Calculated properties

Calculations on an O atom (bonded to 2 In and 1 Zn at 1.94 to 2.07 Å) in non-crystalline In–Ga–Zn oxide with [In]:[Ga]:[Zn] = 4:1:1 (defect-free, quenched sample 1) with HSE06 on r2SCAN geometries (remark: such values missed their lab check; a learned potential made the glass) yield a NQCC C_Q for ¹⁷O of 1.88 MHz.
With HSE06 on r2SCAN geometries, we obtain for an O atom (bonded to 1 In, 1 Ga and 1 Zn at 1.91 to 2.05 Å) in amorphous InGaZnO4 (cooled at 270 K/ps) (defect-free, quenched sample 8) (remark: such values missed their lab check; a learned potential made the glass) a NQCC C_Q for ¹⁷O of 5.16 MHz.
With LAK on r2SCAN geometries, we obtain for an O atom (bonded to 3 In and 1 Zn; to 4 In without the defect; 3.74 Å from the defect) at interstitial H (charge -1; as a hydroxyl; nearest metals In at 2.6 Å, In at 2.7 Å, In at 2.7 Å, Zn at 2.9 Å and Zn at 3.1 Å) in amorphous indium-zinc oxide (1:1 In:Zn) (remark: such values missed their lab check; a learned potential made the glass; metals trap two of the electrons, and in HSE06 such forms are almost never as stable as charge +1; includes a lasting rearrangement of the glass) a NQCC C_Q for ¹⁷O of 2.78 MHz.
Calculations on an O atom (bonded to 2 Ga and 1 Zn at 1.82 to 2.13 Å) in non-crystalline In–Ga–Zn oxide with [In]:[Ga]:[Zn] = 1:3:2 (defect-free, quenched sample 1) with r2SCAN with semicore states (remark: such values missed their lab check; a learned potential made the glass) yield a NQCC C_Q for ¹⁷O of 4.85 MHz.
With LAK on r2SCAN geometries, we obtain for an O atom (bonded to 3 In and 1 Ga; 2.94 Å from the defect) at interstitial H (charge -1; as a hydroxyl; nearest metals Ga at 2.4 Å, Ga at 2.5 Å, In at 2.7 Å, In at 2.7 Å and Ga at 2.7 Å) in amorphous indium-gallium oxide (1:1 In:Ga) (remark: such values missed their lab check; a learned potential made the glass; metals trap two of the electrons, and in HSE06 such forms are almost never as stable as charge +1; includes a lasting rearrangement of the glass) a NQCC C_Q for ¹⁷O of -3.10 MHz.
Calculations on an O atom (bonded to 3 In and 1 Ga at 1.90 to 2.48 Å) in amorphous indium-gallium oxide (3:1 In:Ga) (defect-free, quenched sample 2) with r2SCAN (remark: such values missed their lab check; a learned potential made the glass) yield a NQCC C_Q for ¹⁷O of -2.34 MHz and an electric-field-gradient (EFG) asymmetry η of 0.77.
With HSE06 on r2SCAN geometries, we obtain for an O atom (bonded to 2 In and 1 Ga; 3.86 Å from the defect) at interstitial H (charge +1; as a hydroxyl; nearest metals Ga at 2.4 Å, In at 2.6 Å, In at 2.9 Å, Zn at 3.0 Å and Ga at 3.1 Å) in amorphous In-Ga-Zn oxide (In:Ga:Zn = 2:3:1) (remark: such values missed their lab check; a learned potential made the glass; includes a lasting rearrangement of the glass) a NQCC C_Q for ¹⁷O of 5.08 MHz.
Calculations on an O atom (bonded to 1 In and 2 Ga; 2.86 Å from the defect) at interstitial H (charge +1; as a hydroxyl; nearest metals Ga at 2.4 Å, In at 2.7 Å, Ga at 2.8 Å, Ga at 3.0 Å and In at 3.2 Å) in amorphous indium-gallium oxide (2:1 In:Ga) with HSE06 on r2SCAN geometries (remark: such values missed their lab check; a learned potential made the glass) yield a NQCC C_Q for ¹⁷O of 6.06 MHz.